DFT results

LAK on r2SCAN geometries predicts that an O atom (bonded to 1 In, 1 Ga and 1 Zn; to 1 In, 1 Ga and 2 Zn without the defect; 2.66 Å from the defect) at an O vacancy holding one H (charge +1; as H on metal; the missing O was bonded to 1 In, 1 Ga and 1 Zn; nearest metals Ga at 1.7 Å, Zn at 2.1 Å, In at 2.3 Å, Zn at 2.8 Å and Zn at 3.0 Å) in amorphous InGaZnO4 (remark: such values missed their lab check; a learned potential made the glass; the sign means little, as η is near 1) has a NQCC C_Q for ¹⁷O of 2.49 MHz.
LAK on r2SCAN geometries gives an O atom (bonded to 1 Ga and 3 Zn at 1.84 to 2.12 Å) in amorphous Ga-Zn oxide (Ga:Zn = 1:1) (defect-free, quenched sample 2) (remark: such values missed their lab check; a learned potential made the glass) a NQCC C_Q for ¹⁷O of -3.66 MHz.